DFT results

Formula; Symmetry; System; Functional; Remark; Pressure derivative of the migration barrier, dE_m/dP [Å3]; Strain derivative of the migration barrier for biaxial strain in the (001) plane (tensile positive) [meV/%]; Lower limit over orientations of the slope of hopping barrier versus tensile strain, uniaxial loading along [100] [meV/%]; Maximum strain derivative of the migration barrier over orientations, uniaxial stress along [100] (tensile strain positive) [meV/%]
wurtzite BeO; P63mc; Hf migration by the interstitial mechanism, path: the lowest for long-range travel within one plane, charge +2; DFT-r2SCAN; "a rival form or path lies close; not checked against measurements"; 4.3; -203; -182; 61